DFT results

With LAK, we obtain for S2Se2Ti5 (space group C2/m) (remark: doubtful: it includes the strain energy of another functional's geometry) an enthalpy of mixing ΔH_mix from the I4/m end members Ti5Se4 and Ti5S4 of -3.955 meV atom⁻¹.